{"compound": "amorphous Al0.5Sr0.5O0.91N0.23 on GaN", "method": "r2SCAN with hybrid band edges", "remark": "a learned potential made the glass; this method failed a lab check: barrier for electrons", "CBO (Al₀.₅Sr₀.₅O₀.₉₁N₀.₂₃ relative to GaN) [eV]": 1.67}
{"compound": "titanium disilicide (111) [Fddd] on top of Bi₂Al₄O₉(010) [Pbam]", "method": "r2SCAN+rVV10 with HSE06 band edges", "remark": "this method failed a lab check: a barrier's change between two metals on one substrate", "Schottky barrier height for electrons [eV]": 1.52, "Schottky barrier height for holes [eV]": 2.34}
{"compound": "Yb₃Si₅/gallium arsenide (110) Schottky junction", "method": "r2SCAN with HSE06 band edges", "remark": "this method failed a lab check: a barrier's change between two contacts on one III–V crystal; this method failed a lab check: a barrier's change between two nitrides or other such compounds on Si or Ge", "Schottky barrier height for electrons [eV]": 0.492, "Schottky barrier height for holes [eV]": 0.734}
{"compound": "Pm-3m ZrIr3(110) on Pm-3m SrTiO3(100), fit 4", "method": "r2SCAN+rVV10 with HSE06 band edges", "remark": "this method failed a lab check: a barrier's change between two metals on one substrate", "Schottky barrier height for electrons [eV]": 0.440, "Schottky barrier height for holes [eV]": 2.90}
{"compound": "nickel(111) [Fm3̄m] on top of Ag₂BaS₂(0001) [P3̄m1]", "method": "r2SCAN+rVV10 with HSE06 band edges", "remark": "this method failed a lab check: a barrier's change between two metals on one substrate", "Schottky barrier height for electrons [eV]": 0.625, "Schottky barrier height for holes [eV]": 1.36}
{"compound": "andalusite-type Al₂SiO₅(101)–gold(111) interface", "method": "r2SCAN+rVV10 with HSE06 band edges", "Schottky barrier height for electrons [eV]": 2.81}
{"compound": "Ti3SiC2 on InGaP2(110)", "method": "r2SCAN with HSE06 band edges", "remark": "this method failed a lab check: a barrier's change between two contacts on one III–V crystal; this method failed a lab check: a barrier's change between two nitrides or other such compounds on Si or Ge", "Schottky barrier height for electrons [eV]": 0.839, "Schottky barrier height for holes [eV]": 0.895}
{"compound": "P4/mmm FePd(100) on F-43m BP(110)", "method": "r2SCAN+rVV10 with HSE06 band edges", "remark": "this method failed a lab check: a barrier's change between two metals on one substrate", "Schottky barrier height for electrons [eV]": 1.17, "Schottky barrier height for holes [eV]": 0.782}
{"compound": "pentatungsten trisilicide (101) [I4/mcm] on top of CuBS₂(101) [I4̄2d]", "method": "r2SCAN+rVV10 with HSE06 band edges", "remark": "this method failed a lab check: a barrier's change between two metals on one substrate", "Schottky barrier height for electrons [eV]": 1.70, "Schottky barrier height for holes [eV]": 1.04}
{"compound": "P63/mmc Zn(10-10) on I4/mcm KInTe2(110)", "method": "r2SCAN+rVV10 with HSE06 band edges", "remark": "this method failed a lab check: a barrier's change between two metals on one substrate", "Schottky barrier height for electrons [eV]": 0.720, "Schottky barrier height for holes [eV]": 0.889}
{"compound": "magnesium(101̄1) [P6₃/mmc] on top of magnesium hydride (110) [P4₂/mnm]", "method": "r2SCAN+rVV10 with HSE06 band edges", "remark": "this method failed a lab check: a barrier's change between two metals on one substrate", "Schottky barrier height for electrons [eV]": 1.29, "Schottky barrier height for holes [eV]": 3.59}
{"compound": "ML gallium selenide in contact with aluminum(100)", "method": "r2SCAN+rVV10 with HSE06 band edges", "remark": "this method failed a lab check: a barrier's change between two contacts, against spectra", "Schottky barrier height for electrons [eV]": 1.02, "Schottky barrier height for holes [eV]": 1.97}
{"compound": "hafnium(0001) [P6₃/mmc] on top of Cu₃VS₄(110) [P4̄3m]", "method": "r2SCAN+rVV10 with HSE06 band edges", "remark": "this method failed a lab check: a barrier's change between two metals on one substrate", "Schottky barrier height for electrons [eV]": 0.551, "Schottky barrier height for holes [eV]": 1.45}
{"compound": "Fm-3m Au(110) on I-43d Bi4Ge3O12(110), fit 3", "method": "r2SCAN+rVV10 with HSE06 band edges", "remark": "this method failed a lab check: a barrier's change between two metals on one substrate", "Schottky barrier height for electrons [eV]": 2.56, "Schottky barrier height for holes [eV]": 2.02}
{"compound": "Fm-3m Ag(111) on I4/mmm Ba2HfS4(001)", "method": "r2SCAN+rVV10 with HSE06 band edges", "remark": "this method failed a lab check: a barrier's change between two metals on one substrate", "Schottky barrier height for electrons [eV]": -0.273, "Schottky barrier height for holes [eV]": 1.90}
{"compound": "LuPd(100) [Pm3̄m] on top of boron nitride (110) [F4̄3m]", "method": "r2SCAN+rVV10 with HSE06 band edges", "remark": "this method failed a lab check: a barrier's change between two metals on one substrate", "Schottky barrier height for electrons [eV]": 2.70, "Schottky barrier height for holes [eV]": 3.09}